Pd5Au6In [Cmmm]; r²SCAN; reflectivity at 450 nm: 51 %; reflectivity at 550 nm: 57 %; reflectivity at 633 nm: 61 %; reflectivity at 650 nm: 62 %
magnesium manganese iron carbide MgMn2FeC [P4/mmm]; r²SCAN; volume per atom: 12.7 Å^3/atom
thallium mercury cobalt chloride TlHgCoCl5 [C2/c]; r2SCAN+U+rVV10; volume per atom: 27.1 Å^3/atom
potassium thallium indium chloride KTlIn2Cl4 [P2/m]; r2SCAN+rVV10; hole effective mass at 5 degrees from the crystallographic a direction: 0.41 m_e; hole effective mass along the b axis: 0.42 m_e; effective hole mass along a direction tilted 5° from the normal to the a–b plane: 0.43 m_e
Sr2CaAg2Al7 intermetallic [R-3m]; r²SCAN; hyperbolic bandwidth: 0.00 eV; average interband dielectric loss factor ε″ over the 800–2500 nm band: 34
sodium chromium titanium telluride Na2Cr2TiTe6 [C2/m]; r2SCAN+rVV10; net magnetization: 0.23 T; spin polarisation P(EF): 88 %
iron aluminum silicide Fe6AlSi5 [Immm]; r²SCAN; ε2^inter(3 eV): 15; ε2^inter(5 eV): 7.1
Sr3Ni2Rh7 intermetallic [R-3m]; r²SCAN; largest magnetic moment from the spin density integrated over an atomic sphere: 0.62 μB
Mg2RuZn6 [C2/m]; r²SCAN; worst-axis ρ0λ: 28.7 ×10⁻¹⁶ Ω m²
orthorhombic barium iodide [Pnma]; r2SCAN+rVV10; me* (DOS): 0.56 m_e; effective density of states in the conduction band at room temperature: 1.1e+19 cm^-3; energy separation between the two lowest conduction bands: 0.44 eV; hole mass: 1.6 m_e; DOS effective mass m*_DOS (holes): 4.7 m_e; effective DOS Nv (T = 300 K): 2.6e+20 cm^-3
palladium indium arsenide Pd7InAs2 [I4/mmm]; r²SCAN; ε2^inter(3 eV): 9.9; ε2^inter(5 eV): 5.8
Cs2NbCl2F4 [C2/m]; r2SCAN+rVV10; net magnetization: 0.11 μB/atom
Y4Ag3Ga intermetallic [R-3m]; r²SCAN; average interband dielectric loss factor ε″ over the 800–2500 nm band: 22
rubidium cobalt scandium sulfide RbCoScS3 [P21/m]; r²SCAN; hole effective mass along the b axis: 0.50 m_e; hole effective mass along [101]: 1.6 m_e
PrCd11 [Pm-3m]; r²SCAN; Bader partial charge averaged over Pr sites: 1.44 e; Bader partial charge averaged over Cd sites: -0.13 e
calcium hafnium oxide Ca6HfO8 [Fm-3m]; r²SCAN; EFG Vzz (Ca): 2.25 ×10²¹ V/m²; η of the EFG at Ca: 0.62; magnitude of CQ(Ca): 2.22 MHz; maximum calcium nuclear quadrupole resonance (NQR) frequency: 0.457 MHz; EFG Vzz (Hf): 0.00 ×10²¹ V/m²
TaPd15Sn4 intermetallic [P4/mmm]; r²SCAN; Bader partial charge averaged over Ta sites: 1.65 e; Bader partial charge averaged over Pd sites: -0.33 e; Bader partial charge averaged over Sn sites: 0.84 e
HgAsP [C2]; r2SCAN+rVV10; computed band gap with SOC: 0.00 eV
ZrPdCu4 [F-43m]; r²SCAN; real part of the dielectric function at 633 nm: -0.11; absorptive part ε2 of the complex permittivity for 633 nm light: 29
CaIrGa3Al intermetallic [Pmma]; r²SCAN; CIE 1976 lightness: 80; CIELAB a*: -1; b* (CIELAB color): -2; C* (CIELAB color): 2
Sr2AtO6H [P1]; r2SCAN shifted to the HSE06 gap; zero-frequency electronic refractive index: 1.92; high-frequency relative permittivity: 3.67; n at 589 nm: 1.98; Δn(λ → ∞): 0.110; birefringence (λ = 589 nm): 0.136; Abbe number (νd): 15
SrB5O7F3 [Cmc21]; r²SCAN; effective electron mass in the b direction: 0.55 m_e; electron effective mass me* along the c direction: 0.65 m_e; electron m* (∥ a): 0.70 m_e
ordered RhIn0.2Ga0.8 [P4/mmm]; r²SCAN; optical absorption per unit volume of a small spherical particle in water between 400 and 700 nm: 16 μm²/μm³; optical absorption per unit volume of a small spherical particle in water between 700 and 1350 nm: 6.5 μm²/μm³
Li3MnV(PO4)2F2 [P-1]; r2SCAN+U; Bader partial charge averaged over Li sites: 0.91 e; Bader partial charge averaged over Mn sites: 1.62 e; Bader partial charge averaged over V sites: 2.06 e; Bader partial charge averaged over P sites: 3.88 e; Bader partial charge averaged over O sites: -1.56 e; Bader partial charge averaged over F sites: -0.83 e